DFT results

| Crystal | Case | Theory | Remark | Core-level Pd 3d5/2 binding energy (from the Fermi level, calibrated to one measured line) [eV] | Core-level Pd 3d5/2 binding-energy shift (relative to the substrate's own line) [eV] | Initial-state part of the Pd 3d5/2 shift (relative to the substrate's own line) [eV] | Final-state (screening) part of the Pd 3d5/2 shift (relative to the substrate's own line) [eV] |
|---|---|---|---|---|---|---|---|
| bare Pd(111) slab | surface Pd atom (bonded to 9 Pd, and to N of the adsorbate; 0.1 Å above the adsorbate-free surface's top heavy atom; one of 2 alike) beside the adsorbed product of the step N2H4 → NHNH2* + H* (N2H4 dissociates at a bond to H), θ = 0.95 nm⁻² | r2SCAN ΔSCF on r2SCAN+rVV10 geometries | the product may have lower forms | 335.57 | 0.48 | 0.30 | 0.18 |